otherwise H-covered Si(001)-2×1, reaction SiH3CH3(g) → SiH3* + CH3* (dissociative adsorption) at the two atoms of one dimer (bare Si and bare Si), 2.36 nm² cell by transition-state theory on rev-vdW-DF2//r2SCAN+rVV10 (remark: r2SCAN+rVV10 missed its lab check on barriers) => base-10 logarithm of the per-site rate (s⁻¹, per free site) of barrier crossing from the gas at 1 Torr and 400 °C -4.4, base-10 logarithm of the per-site rate (s⁻¹, per free site) of barrier crossing from the gas at 1 Torr and 600 °C -2.9, base-10 logarithm of the per-site rate (s⁻¹, per free site) of barrier crossing from the gas at 1 Torr and 800 °C -1.8, base-10 logarithm of the per-site rate (s⁻¹, per free site) of barrier crossing from the gas at 1 Torr and 1000 °C -1.1, log k (base 10, s⁻¹) referenced to the adsorbed state, T = 400 °C 3.3, log k (base 10, s⁻¹) referenced to the adsorbed state, T = 600 °C 5.4
adsorbate-free Si<sub>0.5</sub>Ge<sub>0.5</sub>(001)-(2×1), reaction SiH4(g) → SiH3* + H* (dissociative adsorption) at the two atoms of one dimer (bare Si and bare Si), surface supercell of 2.46 nm² by transition-state theory on r2SCAN+rVV10 (remark: this method missed its lab check on barriers; one random arrangement of the alloy) => base-10 logarithm of the per-site rate (s⁻¹, per free site) of barrier crossing from the gas at 1 Torr and 400 °C 3.3, base-10 logarithm of the per-site rate (s⁻¹, per free site) of barrier crossing from the gas at 1 Torr and 600 °C 3.2, base-10 logarithm of the per-site rate (s⁻¹, per free site) of barrier crossing from the gas at 1 Torr and 800 °C 3.2, base-10 logarithm of the per-site rate (s⁻¹, per free site) of barrier crossing from the gas at 1 Torr and 1000 °C 3.3, log k (base 10, s⁻¹) referenced to the adsorbed state, T = 400 °C 9.4, log k (base 10, s⁻¹) referenced to the adsorbed state, T = 600 °C 10.0